Relaxed structures from a DFT study of C on Si's site near the interface of Al2O3 on 4H-SiC(0001)

They can include metastable forms and reference structures, such as a clean host or a free molecule. Learned potentials proposed many of the starting structures, and made any amorphous part.

A periodic cell (Al50C76H4O81Si74), relaxed in r2SCAN:
285
Lattice="11.0974 0 0 -0.4268 11.0892 0 0.2194 0.2714 24.2736" pbc="T T T"
C 8.168 0.785 0.125
C 10.317 3.067 0.225
C 7.303 3.736 0.22
C 4.271 4.427 0.179
C 6.475 6.645 0.225
C 0.431 8.191 0.216
C 5.576 9.616 0.188
C 0.049 0.077 0.3
C 5.165 1.51 0.327
C 3.421 7.501 0.284
C 8.667 8.9 0.272
C 2.581 10.463 0.298
C 2.205 2.326 0.391
C 1.282 5.224 0.386
C 9.444 5.966 0.439
Si 6.475 0.256 0.809
Si 8.596 2.509 0.795
Si 4.73 6.178 0.761
Si 6.877 8.386 0.804
Si 0.449 1.829 0.89
Si 5.598 3.266 0.856
Si 7.713 5.437 0.917
Si 1.699 7.001 0.881
Si 3.919 9.189 0.918
Si 0.865 9.883 0.891
Si 8.99 10.67 0.86
Si 3.483 1.06 0.993
Si 2.631 4.049 1.017
Si 9.905 7.685 0.996
Si 10.693 4.728 1.058
C 6.46 0.29 2.729
C 8.589 2.513 2.727
C 4.728 6.214 2.686
C 6.888 8.421 2.735
C 3.468 1.044 2.836
C 0.484 1.796 2.785
C 5.592 3.273 2.77
C 7.709 5.462 2.81
C 1.756 6.95 2.796
C 3.891 9.18 2.799
C 0.908 9.913 2.782
C 9.012 10.656 2.761
C 2.616 4.026 2.869
C 10.705 4.731 2.888
C 9.878 7.693 2.85
Si 1.748 0.547 3.423
Si 9.858 1.295 3.397
Si 6.881 2.027 3.369
Si 3.905 2.776 3.445
Si 8.979 4.227 3.437
Si 5.98 5.015 3.422
Si 3.08 5.759 3.449
Si 8.155 7.194 3.417
Si 5.17 7.896 3.394
Si 2.181 8.68 3.422
Si 10.292 9.43 3.422
Si 7.301 10.149 3.381
Si 4.34 10.891 3.419
Si 0.904 3.508 3.466
Si 0.062 6.465 3.466
C 1.753 0.548 5.31
C 9.859 1.298 5.297
C 6.863 2.053 5.277
C 3.895 2.754 5.324
C 0.921 3.527 5.339
C 8.969 4.25 5.321
C 0.09 6.457 5.339
C 8.168 7.205 5.306
C 5.127 7.747 5.344
C 2.181 8.681 5.311
C 10.293 9.432 5.308
C 7.278 10.138 5.281
C 4.329 10.862 5.303
C 5.872 5.127 5.356
C 3.234 5.786 5.374
Si 6.447 0.305 5.915
Si 3.468 1.022 5.929
Si 0.481 1.786 5.939
Si 8.567 2.523 5.93
Si 5.582 3.307 5.928
Si 2.656 4.027 5.946
Si 10.707 4.742 5.948
Si 7.679 5.505 5.933
C 4.746 6.218 5.926
Si 9.881 7.7 5.932
Si 6.852 8.393 5.927
Si 3.899 9.118 5.932
Si 0.903 9.911 5.936
Si 8.997 10.65 5.921
Si 1.814 6.954 5.953
C 4.749 6.221 7.608
C 6.445 0.298 7.798
C 3.465 1.038 7.809
C 0.48 1.776 7.821
C 8.571 2.518 7.817
C 5.611 3.267 7.805
C 2.615 3.998 7.821
C 10.714 4.734 7.827
C 7.736 5.487 7.805
C 1.76 6.948 7.827
C 9.868 7.705 7.806
C 6.873 8.437 7.805
C 3.889 9.173 7.816
C 0.908 9.903 7.817
C 9.004 10.658 7.804
Si 8.139 0.789 8.44
Si 5.175 1.54 8.424
Si 2.195 2.272 8.444
Si 10.282 3.001 8.44
Si 4.332 4.512 8.388
Si 9.438 5.987 8.445
Si 6.441 6.704 8.402
Si 3.48 7.435 8.402
Si 8.578 8.929 8.437
Si 10.722 11.132 8.436
Si 7.311 3.778 8.452
Si 1.329 5.221 8.455
Si 0.477 8.176 8.452
Si 5.596 9.662 8.453
Si 2.61 10.408 8.452
C 8.118 0.783 10.335
C 5.176 1.554 10.295
C 10.271 2.987 10.322
C 4.331 4.504 10.298
C 9.453 6.002 10.315
C 6.449 6.702 10.303
C 3.467 7.432 10.315
C 0.484 8.162 10.345
C 8.572 8.936 10.314
C 10.726 11.117 10.32
C 2.201 2.28 10.354
C 7.322 3.797 10.365
C 1.325 5.204 10.358
C 5.585 9.658 10.356
C 2.61 10.421 10.356
Si 0.477 1.763 10.905
Si 8.553 2.505 10.899
Si 5.62 3.274 10.907
Si 2.63 4.008 10.93
Si 10.687 4.729 10.944
Si 4.763 6.22 10.932
Si 1.759 6.918 10.95
Si 3.879 9.157 10.941
Si 8.994 10.655 10.909
Si 6.404 0.296 10.977
Si 3.489 1.064 10.958
Si 7.776 5.545 11.019
Si 9.856 7.721 10.961
Si 6.867 8.419 10.979
Si 0.906 9.882 10.952
H 0.513 1.716 12.38
H 4.731 6.191 12.423
O 10.578 4.676 12.529
O 9.069 10.736 12.544
O 6.178 0.343 12.608
O 3.634 1.151 12.637
O 8.431 2.447 12.561
O 5.605 3.203 12.582
O 2.789 4.024 12.613
O 1.848 6.875 12.615
O 9.743 7.898 12.616
O 6.9 8.28 12.579
O 3.755 9.242 12.598
O 0.886 9.688 12.598
O 7.981 5.716 12.652
Al 8.102 7.431 13.549
Al 4.248 10.815 13.466
Al 4.019 2.91 13.552
Al 6.902 2.369 13.749
Al 9.358 4.108 13.662
Al 2.007 8.486 13.668
Al 10.162 9.438 13.69
Al 9.564 1.05 13.751
Al 2.556 5.43 13.918
O 10.328 2.625 14.133
O 10.484 11.126 14.407
O 7.96 1.034 14.604
O 5.148 1.967 14.634
O 7.736 3.778 14.585
O 8.686 8.917 14.611
O 2.717 10.142 14.589
O 3.934 4.402 14.723
O 2.873 7.09 14.723
O 0.467 8.757 14.77
O 2.039 1.692 14.875
O 1.266 4.562 14.949
Al 1.1 11.066 14.863
O 9.762 5.235 15.049
Al 0.709 2.812 15.053
O 5.153 10.463 15.126
O 7.617 6.825 15.233
Al 7.939 5.143 15.725
Al 6.684 11.183 15.776
Al 0.138 5.5 15.972
Al 3.824 9.62 16.059
Al 4.738 1.391 16.24
Al 8.144 8.387 16.217
Al 4.44 4.404 16.411
Al 2.84 7.169 16.483
O 10.959 2.397 16.631
O 0.975 6.896 16.628
Al 0.371 8.623 16.597
O 0.589 10.683 16.61
O 6.231 4.388 16.754
O 4.533 8.008 16.818
O 2.311 8.89 16.843
O 6.396 1.385 16.892
O 7.362 10.017 16.898
O 3.47 11.129 17.014
O 4.049 2.785 17.132
O 9.701 8.466 17.147
O 8.881 5.067 17.316
O 3.253 5.542 17.264
Al 0.234 0.948 17.556
O 0.344 4.71 17.63
Al 6.848 2.951 17.691
Al 10.036 3.575 17.749
O 7.29 7.446 17.714
Al 1.922 10.45 17.85
O 8.528 2.626 18.083
Al 5.626 7.78 18.203
O 1.845 1.107 18.374
Al 1.875 5.178 18.41
Al 8.64 6.477 18.361
O 9.658 11.228 18.54
Al 3.278 2.123 18.577
O 0.579 9.073 18.618
Al 7.119 10.314 18.684
O 5.541 9.482 18.89
Al 9.897 9.076 18.976
O 10.63 2.625 19.236
O 2.377 3.565 19.203
O 2.696 10.001 19.346
Al 9.149 1.465 19.4
O 6.159 3.461 19.357
O 9.822 7.24 19.42
O 4.599 1.19 19.475
O 5.357 6.461 19.517
O 7.367 0.814 19.554
O 8.185 9.301 19.612
O 1.691 6.441 19.682
Al 4.307 10.471 19.676
O 8.134 5.507 19.767
Al 1.779 8.426 19.835
Al 6.473 5.116 19.946
Al 1.012 2.84 20.114
Al 5.918 2.048 20.456
O 3.376 8.132 20.612
Al 9.434 6.287 20.924
O 1.518 1.368 21.044
O 10.202 9.701 20.953
Al 4.425 6.893 21.062
O 9.618 1.161 21.203
O 0.681 4.182 21.193
Al 1.508 5.815 21.431
Al 8.514 9.186 21.411
O 4.512 10.33 21.44
Al 11.156 0.261 21.493
O 1.364 9.1 21.523
O 4.421 2.556 21.609
O 3.422 5.471 21.605
O 11.024 6.846 21.737
O 8.281 7.395 21.711
O 7.205 2.34 21.794
O 6.446 5.146 21.785
O 5.726 7.88 21.86
O 9.25 4.691 22.021
Al 3.023 9.335 22.048
O 7.267 10.36 21.972
Al 2.982 1.441 22.135
Al 8.261 0.943 22.384
Al 7.656 3.957 22.525
Al -0.005 8.523 22.536
Al 5.751 9.6 22.494
Al 3.935 4.064 22.623
Al 6.885 6.786 22.572
Al 10.846 4.202 22.74
O 2.76 10.96 23.045
O 0.389 0.35 23.148
O 3.513 8.044 23.132
O 9.362 9.142 23.126
O 2.603 2.817 23.188
O 1.23 5.257 23.228
H 5.359 1.782 23.507
H 9.705 6.283 23.624

A periodic cell (Al50C76H4O81Si74, charge +1, net moment 1 μB), relaxed in r2SCAN:
285
Lattice="11.0974 0 0 -0.4268 11.0892 0 0.2194 0.2714 24.2736" pbc="T T T"
C 8.158 0.784 0.124
C 10.306 3.065 0.22
C 7.294 3.737 0.221
C 4.261 4.424 0.176
C 6.46 6.643 0.229
C 0.415 8.197 0.199
C 5.566 9.616 0.192
C 0.038 0.072 0.294
C 5.159 1.515 0.337
C 3.409 7.502 0.287
C 8.65 8.899 0.27
C 2.575 10.462 0.303
C 2.195 2.318 0.373
C 1.27 5.222 0.371
C 9.432 5.967 0.437
Si 6.468 0.256 0.807
Si 8.586 2.508 0.789
Si 4.714 6.174 0.753
Si 6.865 8.386 0.8
Si 0.439 1.823 0.876
Si 5.59 3.272 0.858
Si 7.702 5.438 0.912
Si 1.677 7.005 0.854
Si 3.913 9.186 0.923
Si 0.856 9.882 0.883
Si 8.979 10.668 0.855
Si 3.475 1.06 0.989
Si 2.614 4.037 0.99
Si 10.681 4.726 1.046
Si 9.894 7.689 0.982
C 6.452 0.293 2.734
C 8.58 2.513 2.728
C 4.7 6.208 2.701
C 6.878 8.419 2.74
C 3.463 1.042 2.837
C 0.472 1.786 2.776
C 5.586 3.286 2.788
C 2.594 4.001 2.836
C 7.699 5.468 2.814
C 1.725 6.958 2.763
C 9.866 7.698 2.841
C 3.891 9.17 2.818
C 0.904 9.91 2.78
C 9.002 10.653 2.759
C 10.693 4.729 2.882
Si 1.742 0.545 3.416
Si 9.848 1.291 3.391
Si 6.874 2.031 3.371
Si 3.894 2.778 3.438
Si 8.97 4.226 3.428
Si 5.972 5.035 3.419
Si 3.013 5.74 3.388
Si 8.152 7.2 3.409
Si 5.172 7.882 3.391
Si 2.172 8.673 3.414
Si 10.287 9.432 3.415
Si 7.295 10.152 3.377
Si 4.335 10.89 3.421
Si 0.885 3.495 3.451
Si 0.042 6.467 3.452
C 2.876 5.682 5.246
C 1.753 0.548 5.307
C 9.847 1.293 5.295
C 6.854 2.066 5.281
C 3.891 2.765 5.321
C 0.879 3.493 5.329
C 8.967 4.246 5.317
C 0.037 6.464 5.331
C 8.163 7.216 5.306
C 2.184 8.672 5.309
C 10.294 9.437 5.306
C 7.28 10.152 5.282
C 4.33 10.855 5.307
C 5.88 5.175 5.39
C 5.157 7.718 5.383
Si 6.443 0.314 5.921
Si 3.467 1.021 5.93
Si 0.464 1.768 5.94
Si 8.563 2.52 5.934
Si 5.576 3.311 5.946
Si 2.598 3.979 5.94
Si 10.702 4.739 5.947
Si 7.74 5.515 5.949
Si 9.872 7.717 5.935
Si 6.902 8.432 5.946
Si 0.907 9.915 5.936
Si 9.002 10.656 5.924
Si 1.744 6.967 5.95
Si 3.894 9.12 5.951
C 5.106 6.329 6.059
C 4.798 6.24 7.573
C 6.453 0.305 7.801
C 3.472 1.044 7.808
C 0.487 1.779 7.821
C 8.578 2.523 7.819
C 5.623 3.268 7.81
C 2.623 4.007 7.812
C 10.723 4.737 7.825
C 7.75 5.492 7.811
C 1.77 6.95 7.821
C 9.875 7.711 7.808
C 6.887 8.449 7.813
C 3.898 9.187 7.821
C 0.915 9.908 7.817
C 9.012 10.665 7.807
Si 8.148 0.796 8.448
Si 5.181 1.541 8.432
Si 2.202 2.276 8.45
Si 10.291 3.003 8.446
Si 4.349 4.506 8.378
Si 6.503 6.728 8.441
Si 3.489 7.458 8.393
Si 10.731 11.138 8.444
Si 7.325 3.778 8.464
Si 1.337 5.225 8.457
Si 9.46 5.993 8.456
Si 0.487 8.185 8.459
Si 8.598 8.945 8.453
Si 5.606 9.678 8.464
Si 2.612 10.42 8.46
C 8.127 0.79 10.339
C 5.183 1.561 10.297
C 10.28 2.992 10.324
C 4.341 4.516 10.284
C 9.464 6.008 10.319
C 6.463 6.713 10.313
C 3.479 7.436 10.3
C 0.493 8.167 10.345
C 8.584 8.945 10.322
C 10.737 11.123 10.325
C 2.211 2.287 10.354
C 7.331 3.804 10.368
C 1.333 5.209 10.355
C 5.595 9.667 10.357
C 2.618 10.427 10.357
Si 0.488 1.769 10.912
Si 8.562 2.51 10.908
Si 5.627 3.281 10.912
Si 2.639 4.015 10.931
Si 4.77 6.227 10.93
Si 1.768 6.922 10.949
Si 3.889 9.165 10.943
Si 9.005 10.665 10.92
Si 6.413 0.305 10.983
Si 3.498 1.07 10.964
Si 10.696 4.732 10.951
Si 7.789 5.548 11.03
Si 9.867 7.727 10.972
Si 6.878 8.436 10.991
Si 0.916 9.886 10.96
H 0.528 1.726 12.386
H 4.742 6.2 12.418
O 10.579 4.68 12.532
O 6.185 0.347 12.61
O 3.641 1.153 12.638
O 8.436 2.454 12.564
O 5.606 3.211 12.581
O 2.801 4.032 12.608
O 1.861 6.881 12.609
O 9.75 7.901 12.621
O 6.903 8.29 12.585
O 3.771 9.243 12.593
O 0.896 9.683 12.6
O 9.074 10.742 12.55
O 7.979 5.731 12.653
Al 4.256 10.813 13.472
Al 4.021 2.91 13.562
Al 8.105 7.438 13.559
Al 9.373 4.103 13.678
Al 2.004 8.483 13.681
Al 10.17 9.435 13.705
Al 9.574 1.046 13.766
Al 6.908 2.374 13.759
Al 2.563 5.429 13.93
O 10.342 2.621 14.132
O 10.5 11.125 14.405
O 7.967 1.036 14.607
O 5.158 1.969 14.634
O 7.746 3.782 14.585
O 8.687 8.923 14.614
O 2.721 10.139 14.586
O 3.939 4.402 14.724
O 2.873 7.089 14.724
O 0.467 8.745 14.774
O 2.057 1.702 14.869
O 1.27 4.563 14.95
Al 1.114 11.078 14.872
Al 0.719 2.814 15.061
O 9.768 5.237 15.053
O 5.158 10.464 15.125
O 7.622 6.827 15.235
Al 7.94 5.144 15.731
Al 6.69 11.183 15.779
Al 0.143 5.502 15.978
Al 3.831 9.619 16.063
Al 4.745 1.392 16.242
Al 8.146 8.388 16.222
Al 4.448 4.407 16.415
Al 2.844 7.17 16.487
O 10.965 2.391 16.63
O 0.982 6.894 16.638
Al 0.376 8.621 16.605
O 0.595 10.689 16.61
O 6.24 4.39 16.752
O 4.537 8.008 16.815
O 2.315 8.892 16.842
O 6.403 1.385 16.892
O 7.365 10.016 16.901
O 3.474 11.131 17.011
O 4.056 2.788 17.13
O 9.704 8.467 17.146
O 8.885 5.063 17.318
O 3.259 5.542 17.263
Al 0.238 0.949 17.567
O 0.349 4.704 17.63
Al 6.855 2.952 17.689
Al 10.04 3.57 17.748
O 7.293 7.444 17.714
Al 1.928 10.452 17.849
O 8.534 2.62 18.083
Al 5.629 7.779 18.2
O 1.852 1.108 18.378
Al 1.879 5.177 18.408
Al 8.641 6.473 18.361
O 9.664 11.217 18.548
Al 3.285 2.126 18.575
O 0.578 9.074 18.616
Al 7.116 10.313 18.685
O 5.541 9.479 18.89
Al 9.894 9.076 18.971
O 10.638 2.61 19.228
O 2.384 3.565 19.203
O 2.7 9.994 19.34
Al 9.152 1.459 19.399
O 6.163 3.458 19.354
O 9.818 7.241 19.419
O 4.602 1.189 19.473
O 5.357 6.458 19.511
O 7.366 0.813 19.558
O 8.183 9.303 19.614
O 1.69 6.44 19.678
Al 4.307 10.471 19.672
O 8.133 5.505 19.769
Al 1.778 8.425 19.83
Al 6.472 5.113 19.942
Al 1.019 2.833 20.108
Al 5.928 2.041 20.447
O 3.369 8.126 20.619
Al 9.43 6.288 20.922
O 1.52 1.36 21.044
Al 4.422 6.886 21.049
O 10.197 9.688 20.969
O 9.618 1.156 21.203
O 0.674 4.176 21.182
Al 1.499 5.813 21.421
Al 8.5 9.183 21.409
O 4.503 10.331 21.439
Al 11.157 0.256 21.486
O 1.361 9.11 21.516
O 4.429 2.549 21.607
O 3.418 5.469 21.605
O 11.02 6.848 21.734
O 8.274 7.392 21.714
O 7.204 2.338 21.796
O 6.437 5.143 21.785
O 5.717 7.877 21.86
O 9.243 4.689 22.023
Al 3.018 9.332 22.043
O 7.255 10.359 21.973
Al 2.992 1.431 22.123
Al 8.256 0.94 22.378
Al 7.65 3.956 22.521
Al -0.022 8.537 22.512
Al 5.739 9.597 22.491
Al 3.938 4.058 22.608
Al 6.875 6.782 22.569
Al 10.838 4.191 22.726
O 0.381 0.333 23.145
O 3.514 8.055 23.14
O 9.339 9.142 23.129
O 2.763 10.956 23.054
O 2.602 2.807 23.174
O 1.216 5.248 23.218
H 5.358 1.799 23.515
H 9.691 6.279 23.621

A periodic cell (Al50C76H4O81Si74, charge +1, net moment 1 μB), relaxed in r2SCAN:
285
Lattice="11.0974 0 0 -0.4268 11.0892 0 0.2194 0.2714 24.2736" pbc="T T T"
C 8.167 0.783 0.121
C 10.316 3.066 0.221
C 7.303 3.733 0.21
C 4.27 4.421 0.163
C 6.479 6.643 0.208
C 0.428 8.193 0.206
C 5.576 9.615 0.178
C 0.047 0.076 0.295
C 5.164 1.504 0.317
C 3.419 7.5 0.264
C 8.667 8.9 0.265
C 2.578 10.462 0.283
C 2.204 2.321 0.38
C 1.281 5.221 0.376
C 9.447 5.965 0.431
Si 4.73 6.175 0.716
Si 6.476 0.253 0.799
Si 8.596 2.507 0.786
Si 5.597 3.259 0.831
Si 6.88 8.386 0.78
Si 0.447 1.827 0.883
Si 7.716 5.435 0.892
Si 1.694 7.002 0.855
Si 3.915 9.191 0.893
Si 0.863 9.883 0.879
Si 8.988 10.67 0.855
Si 3.482 1.057 0.981
Si 2.629 4.044 0.995
Si 10.692 4.724 1.05
Si 9.906 7.685 0.985
C 4.728 6.212 2.649
C 6.459 0.288 2.726
C 8.588 2.512 2.724
C 6.894 8.421 2.719
C 3.466 1.04 2.828
C 0.483 1.795 2.782
C 5.59 3.264 2.755
C 7.714 5.462 2.795
C 1.749 6.953 2.779
C 9.879 7.692 2.844
C 3.887 9.182 2.781
C 0.907 9.912 2.774
C 9.011 10.655 2.759
C 2.614 4.018 2.855
C 10.704 4.73 2.884
Si 5.989 5.002 3.344
Si 5.174 7.909 3.315
Si 1.746 0.546 3.417
Si 9.857 1.294 3.394
Si 6.882 2.023 3.364
Si 3.903 2.768 3.432
Si 8.98 4.223 3.432
Si 3.065 5.756 3.372
Si 8.16 7.194 3.404
Si 2.176 8.682 3.408
Si 10.291 9.43 3.417
Si 7.301 10.151 3.376
Si 4.34 10.89 3.412
Si 0.9 3.505 3.461
Si 0.06 6.462 3.46
C 1.75 0.546 5.305
C 9.854 1.3 5.296
C 6.854 2.059 5.276
C 3.892 2.741 5.314
C 0.928 3.533 5.337
C 8.959 4.256 5.32
C 5.844 5.153 5.319
C 3.277 5.794 5.337
C 0.105 6.455 5.336
C 8.178 7.205 5.296
C 5.118 7.702 5.302
C 2.176 8.684 5.3
C 10.292 9.431 5.304
C 7.269 10.128 5.278
C 4.328 10.844 5.3
C 4.749 6.215 5.534
Si 6.442 0.299 5.918
Si 3.463 1.007 5.93
Si 0.48 1.785 5.94
Si 8.561 2.525 5.934
Si 5.561 3.301 5.926
Si 2.67 4.012 5.944
Si 7.682 5.522 5.932
Si 9.891 7.702 5.932
Si 6.864 8.377 5.924
Si 3.883 9.104 5.93
Si 0.897 9.914 5.936
Si 8.995 10.648 5.921
Si 10.709 4.744 5.951
Si 1.824 6.969 5.95
C 6.443 0.292 7.799
C 3.464 1.034 7.807
C 0.477 1.774 7.818
C 8.565 2.519 7.818
C 5.605 3.273 7.807
C 2.621 4.001 7.822
C 10.715 4.732 7.827
C 7.725 5.487 7.808
C 1.769 6.943 7.828
C 9.867 7.701 7.804
C 6.866 8.426 7.806
C 3.89 9.16 7.818
C 0.907 9.899 7.816
C 9.001 10.656 7.802
C 4.748 6.218 8.007
Si 8.137 0.787 8.445
Si 5.175 1.534 8.428
Si 2.189 2.268 8.448
Si 10.279 2.998 8.444
Si 9.439 5.983 8.448
Si 8.578 8.93 8.44
Si 10.72 11.129 8.439
Si 7.307 3.776 8.465
Si 4.32 4.472 8.467
Si 1.33 5.219 8.465
Si 6.476 6.712 8.477
Si 3.451 7.458 8.483
Si 0.473 8.173 8.454
Si 5.595 9.658 8.464
Si 2.608 10.407 8.456
C 8.117 0.78 10.336
C 5.175 1.55 10.297
C 10.268 2.983 10.322
C 9.452 5.998 10.317
C 0.48 8.157 10.344
C 8.57 8.936 10.316
C 10.725 11.113 10.32
C 2.195 2.277 10.354
C 7.316 3.795 10.377
C 4.322 4.479 10.362
C 1.326 5.202 10.366
C 6.466 6.702 10.367
C 3.449 7.444 10.38
C 5.583 9.652 10.367
C 2.609 10.419 10.357
Si 0.472 1.758 10.908
Si 8.551 2.5 10.907
Si 5.619 3.259 10.944
Si 10.687 4.724 10.948
Si 8.995 10.655 10.916
Si 6.404 0.293 10.984
Si 3.486 1.062 10.962
Si 2.614 3.996 10.964
Si 7.788 5.534 11.05
Si 4.758 6.216 10.967
Si 1.741 6.915 10.982
Si 9.853 7.72 10.966
Si 6.874 8.428 11.009
Si 3.877 9.169 10.975
Si 0.905 9.877 10.956
H 0.509 1.714 12.382
O 10.582 4.674 12.53
H 4.729 6.188 12.458
O 9.072 10.738 12.548
O 6.18 0.346 12.612
O 3.625 1.149 12.635
O 8.428 2.443 12.564
O 5.599 3.188 12.611
O 2.758 4.011 12.641
O 1.823 6.868 12.642
O 9.745 7.899 12.617
O 6.911 8.289 12.605
O 3.76 9.261 12.623
O 0.887 9.677 12.598
O 8.008 5.699 12.678
Al 4.252 10.835 13.492
Al 3.986 2.889 13.584
Al 8.118 7.436 13.57
Al 9.353 4.126 13.669
Al 2 8.49 13.691
Al 10.175 9.442 13.7
Al 9.569 1.056 13.757
Al 6.903 2.365 13.762
Al 2.549 5.432 13.941
O 10.326 2.636 14.133
O 10.503 11.138 14.399
O 7.963 1.032 14.608
O 5.129 1.931 14.638
O 7.736 3.776 14.596
O 8.701 8.921 14.62
O 2.713 10.162 14.603
O 3.93 4.397 14.734
O 2.877 7.097 14.733
O 0.465 8.748 14.778
O 2.054 1.729 14.858
Al 1.113 11.102 14.875
O 1.258 4.577 14.964
Al 0.705 2.831 15.054
O 9.757 5.252 15.051
O 5.162 10.45 15.135
O 7.615 6.832 15.242
Al 7.93 5.147 15.733
Al 6.689 11.18 15.78
Al 0.129 5.515 15.984
Al 3.829 9.622 16.069
Al 8.147 8.393 16.224
Al 4.744 1.391 16.26
Al 4.443 4.413 16.42
Al 2.844 7.175 16.493
O 10.962 2.402 16.629
O 0.98 6.9 16.645
Al 0.376 8.627 16.604
O 0.596 10.704 16.61
O 6.236 4.397 16.756
O 4.534 8.01 16.825
O 6.405 1.388 16.894
O 2.314 8.897 16.851
O 7.37 10.02 16.904
O 3.478 11.13 17.028
O 4.058 2.792 17.139
O 9.705 8.469 17.15
O 8.881 5.068 17.318
O 3.256 5.547 17.269
Al 0.236 0.961 17.567
O 0.339 4.715 17.638
Al 6.855 2.957 17.686
Al 10.036 3.577 17.747
O 7.295 7.451 17.72
Al 1.923 10.46 17.855
O 8.532 2.625 18.084
Al 5.631 7.783 18.202
O 1.849 1.121 18.38
Al 1.873 5.186 18.407
Al 8.647 6.481 18.36
O 9.664 11.225 18.546
Al 3.284 2.136 18.582
O 0.579 9.083 18.614
Al 7.12 10.317 18.685
O 5.543 9.485 18.89
Al 9.897 9.084 18.969
O 10.636 2.616 19.227
O 2.381 3.576 19.205
Al 9.152 1.465 19.398
O 6.167 3.46 19.353
O 9.826 7.247 19.42
O 2.689 10.016 19.357
O 4.603 1.195 19.473
O 5.362 6.459 19.51
O 7.368 0.816 19.56
O 8.189 9.308 19.614
O 1.689 6.448 19.681
Al 4.306 10.477 19.665
O 8.139 5.51 19.768
Al 1.781 8.427 19.823
Al 6.478 5.115 19.936
Al 1.017 2.84 20.104
Al 5.931 2.042 20.443
O 3.385 8.138 20.594
Al 9.437 6.289 20.919
O 1.518 1.369 21.042
Al 4.424 6.892 21.044
O 10.207 9.699 20.964
O 9.62 1.165 21.202
O 0.68 4.181 21.185
Al 1.503 5.817 21.422
Al 8.515 9.188 21.405
O 4.513 10.337 21.434
Al 11.158 0.266 21.487
O 1.367 9.089 21.515
O 4.423 2.556 21.603
O 3.42 5.476 21.601
O 11.022 6.843 21.74
O 8.286 7.399 21.708
O 7.205 2.339 21.794
O 6.446 5.145 21.779
O 5.722 7.879 21.854
O 9.25 4.69 22.02
Al 3.026 9.338 22.024
O 7.27 10.36 21.972
Al 2.988 1.44 22.119
Al 8.261 0.943 22.375
Al 7.657 3.956 22.511
Al -0.011 8.529 22.515
Al 5.751 9.6 22.478
Al 3.933 4.061 22.601
Al 6.886 6.785 22.551
Al 10.845 4.195 22.728
O 2.757 10.96 23.037
O 0.386 0.351 23.145
O 3.507 8.052 23.118
O 9.36 9.143 23.127
O 2.603 2.812 23.18
O 1.228 5.249 23.222
H 5.357 1.773 23.496
H 9.714 6.282 23.616
